First-principles data

## NaTl2SbTe4 [I-42m]
HSE06 hybrid DFT results
computed band-gap energy: 0.4 eV

## SrZn2As2 [P-3m1, no. 164], start: HSE06
GW (G0W0@HSE06) results
computed band-gap energy: 1.6 eV

## AsTeCl [P6_3mc, no. 186]
vdW-DF-cx results
computed band-gap energy: 1.1 eV

## galena (PbS) [Fm-3m]
HSE06 hybrid DFT results
computed band-gap energy: 0.9 eV
experiment: band gap 0.4 eV (galena)